1. Y5SbSe4 [C2/m, monoclinic], P substituting for Se (site 2 of 2), site fraction 1/20: DFT (PBEsol) substitutional energy -0.19 eV
2. W2S3Se [Cm, monoclinic], isolated sheet, 2L: r2SCAN+rVV10 (remark: doubtful) conduction band minimum below the vacuum level 4.45 eV
3. CuPN2 [I-42d, tetragonal], Fe substituting for P, site fraction 1/8: DFT (r2SCAN) (remark: doubtful) substitutional energy 1.87 eV
4. B5N4As [Imm2, orthorhombic]: SevenNet-0 (machine-learned potential) formation enthalpy -0.51 eV atom⁻¹
5. high-pressure δ-vanadium(V) oxide, Pt substituting for vanadium, with 12.5% platinum: HLE16 net spin magnetisation per cell 1 μB, largest atomic spin magnetic moment 0.472 μB
6. CoCuIn2 [P4/mmm]: DFT (r2SCAN) electronic density of states near the Fermi level (within about 0.4 eV) 0.382 states/eV per atom, largest atomic spin magnetic moment 1.143 μB
7. CoPt3 [Pmmm, orthorhombic], (110) facet, 8.8 Å thick: DFT (r2SCAN) net magnetic moment μ 0.80 Bohr magnetons per atom
8. KHBr2 [P63/mmc, hexagonal], neutral H vacancy, 32-atom supercell, elemental reference states: WC (remark: doubtful: it includes the strain energy of another functional's geometry) defect formation enthalpy ΔHf 1.47 eV
9. YCoSi [P4/nmm, tetragonal], Hf substituting for Y, site fraction 1/8: MACE-MPA-0 (machine-learned potential) substitutional energy 0.25 eV
10. In6PAsSb4 [P1]: hybrid DFT (HSE06) theoretical energy of the lowest unoccupied state relative to the highest occupied state 0.131 eV
11. Sr2IrN2 [I4/mmm], neutral Ir vacancy, 25-atom cell: DFT (PBEsol) electronic density of states near the Fermi level (within about 0.4 eV) 0.452 states/eV per atom
12. Rb2SnZn2Te4 [C2/m, monoclinic], (010) facet, 8.9 Å thick: DFT (r2SCAN) surface energy σ 0.25 J/m^2
13. La3BiTe2 [C2/m, monoclinic]: hybrid DFT (HSE06) V/N 34.6 Å3/atom
14. CaInGe [P63/mmc, hexagonal]: hybrid DFT (HSE06) electronic density of states near the Fermi level (within about 0.4 eV) 0.151 states/eV per atom, arithmetic mean of the Voigt and Reuss shear moduli 26.99 GPa, VRH Young's modulus 67.59 GPa, C11 93.82 GPa, C12 45.07 GPa, C13 27.59 GPa
15. MgZnO2 [P-4m2, tetragonal], (100) facet, 11.3 Å thick: DFT (PBEsol) conduction band minimum below the vacuum level 3.79 eV
16. Sr2Rh3Sb4 [Fmmm, orthorhombic], (110) facet, 10.3 Å thick: DFT (r2SCAN) surface energy σ 0.88 J/m^2